At the hybrid DFT (HSE06) level, Sr2GeO4 in I4/mmm shows a magnetization M of 0.00 Bohr magnetons per atom.

According to DFT (r2SCAN), HoNiGe3 in Cmmm (remark: 4f moments left out) has a magnetization M of 0.00 Bohr magnetons per atom.